compound	symmetry	system	theory	result
VZn2Al	P4/mmm	-	r²SCAN+SOC	volume 13.7 Å³/atom
half-Heusler NbIrGe	-	+1.5% strain applied along the [111] axis	WC	calculated band gap 0.54 eV